Computed values

* Ti₃VC₂Sb₂ [P3m1]: DFT (LDA) (remark: doubtful: it includes the strain energy of another functional's geometry) ΔHf -0.7 eV/atom
* Ti₂CoPb [F-43m]: SevenNet-0 (machine-learned potential) ΔHf 0.0 eV/atom
* Lu2NbPO8 [P-42m]: DFT (LDA) (remark: doubtful: it includes the strain energy of another functional's geometry) ΔHf -3.4 eV/atom
* NbMoAs₂ [P3m1]: PET-OMat-S (machine-learned potential) ΔHf -0.4 eV/atom
* MgGeAsP [I2₁2₁2₁]: DFT (LDA) ΔHf -0.3 eV/atom
* FeMn2Pt2Ni4 [Immm]: DFT-HSE06 (remark: not the ground state; doubtful: it relaxed to a cell whose proportions differ from the given one's by over 8%) ΔHf -0.4 eV/atom
* copper aluminum telluride [P-4m2]: PBEsol+D3 ΔHf -0.3 eV/atom
* NbVAg8 [Cmmm]: DFT-PBEsol ΔHf 0.1 eV/atom